| compound | system | theory | remark | homogeneous-switching coercive field from the path's steepest slope, forward [MV/cm] | intrinsic switching field from the maximum slope of the energy path, backward [MV/cm] |
|---|---|---|---|---|---|
| Pca2₁ Hf0.5Zr0.5O2:C (1.56% anion-site substitution, 1.56% of O sites vacant for charge compensation) | fully relaxed at zero stress, one Hf16Zr16CO62 special quasirandom structure, uniform switching path that exchanges the polar and spacer layers | r2SCAN+rVV10 | this method missed its lab check; real films switch at far lower fields | 9.7 | 8.5 |
| Si-substituted wurtzite AlN (cation-site fraction 6.25%) with compensating cation vacancies (cation-site fraction 2.08%) | (0001) layer under equibiaxial strain of 0%, one Al44Si3N48 special quasi-random cell, domain-wall-free polarity inversion through the h-BN-like layered structure | r2SCAN+rVV10 | this method missed its lab check; real films switch at far lower fields | 37.4 | 37.4 |
| wurtzite-type ZnS with magnesium substituted on 16.7% of the cation sites | unstressed, one Zn40Mg8S48 SQS, uniform polarity inversion across the flat-layer hexagonal state | r2SCAN+rVV10 | this method missed its lab check; real films switch at far lower fields | 33.6 | 33.5 |
| La/V co-substituted Pca2₁ HfO2 (La on 6.25% of cation sites, V on 6.25% of cation sites) | stress-free, single Hf28La2V2O64 special quasirandom structure, collective polarization reversal through the Pbcm intermediate with oxygen crossing the cation planes | r2SCAN | the same calculation in r2SCAN+rVV10 missed its lab check; real films switch at far lower fields | 15.2 | 10.4 |
| La/Nb co-substituted Pca2₁ ZrO2 (La on 6.25% of cation sites, Nb on 6.25% of cation sites) | (001) epitaxial film, biaxial strain of 0%, alloy modelled by one Zr28La2Nb2O64 SQS, spatially uniform switching via a tetragonal structure | r2SCAN+rVV10 | this method missed its lab check; real films switch at far lower fields | 7.0 | 6.9 |
| substoichiometric polar Pca2_1 HfO2 with uncompensated oxygen vacancies occupying 3.12% of the O sublattice | (001) film, +2% biaxial strain, Hf32O62 supercell, uniform switching with polar and spacer layers exchanging roles | r2SCAN | the same calculation in r2SCAN+rVV10 missed its lab check; real films switch at far lower fields | 30.7 | 33.4 |
| Hf-substituted wurtzite Al0.75Sc0.25N (cation-site fraction 6.25%) with compensating cation vacancies (cation-site fraction 2.08%) | (0001) layer under equibiaxial strain of 0%, one Al32Sc12Hf3N48 special quasi-random cell, domain-wall-free polarity inversion through the h-BN-like layered structure | LDA | the same calculation in r2SCAN+rVV10 missed its lab check; real films switch at far lower fields | 16.8 | 16.2 |
| Al0.67Sc0.33N:P (wurtzite, 2.08% of anion sites substituted) | unstressed, one Al32Sc16PN47 SQS, uniform polarity inversion across the flat-layer hexagonal state | r2SCAN | the same calculation in r2SCAN+rVV10 missed its lab check; real films switch at far lower fields | 15.4 | 15.0 |